{"formula": "aminated (001)-oriented monoclinic HfO2 with surface densities of 3.8 nm⁻² for bridging NH2 and 3.8 nm⁻² for bridging OH", "case": "surface Hf atom (bonded to 5 O and N, and to N of the adsorbate; 1.2 Å below the adsorbate-free surface's top heavy atom) beside intact adsorbed pyridine, coverage = 0.95/nm2", "xc": "r2SCAN+rVV10", "remark": "the surface is metastable, as it has a lower form", "shortest Hf–O bond length [Å]": 2.00, "largest bond length d(Hf–O) [Å]": 2.26, "d(Hf–N) [Å]": 2.22, "surface–adsorbate Hf–N bond length [Å]": 2.64}